Simulation summary

- HfZrC$_{2}$ in #123: DFT (LDA) density of states within about 0.4 eV of the Fermi energy 0.152 states/eV per atom
- Zn$_{3}$SeTe$_{2}$ in #25: DFT-PBEsol hole conductivity effective mass (directional harmonic mean) 0.209 m_0, Hill-averaged shear modulus G$_{H}$ 25.41 GPa, E$_{Hill}$ 65.96 GPa, Poisson's ratio (Hill) 0.298, longitudinal sound velocity v$_{l}$ (polycrystalline) 3.952 km/s